Calculations on the (100) surface of YZn2Ga2 in I4/mmm (12.1 Å film) with r2SCAN+D3(BJ)-ATM (remark: doubtful: the cells may differ in a second way, such as a distortion that only some of them made, so their differences needn't come from the stated change) yield an E_surf of 1.27 J/m2. With DFT (PBEsol), we obtain for the (110) surface of InBi in I4/m (8.5 Å film) an E_surf of 0.42 J/m2.